HSE06 run on Br2 I2 Li2 Zn1 in P1, #1, +2% [010] uniaxial strain finished: computed energy gap = 4.5 eV